First-principles data

r2SCAN+U gives tetragonal MnF in I4/mmm an average volume per atom of 17.6 Å³ per atom.